Simulation summary

Formula  Symmetry  System  Method  Remark  DOS within ~0.2 eV of EF [states/eV per atom]
HfCoGe2  P4/nmm  +4.5% biaxial strain in the (110) plane, other dimensions held  HSE06  doubtful: the k-mesh, or the interpolation on it, may be too coarse  0.303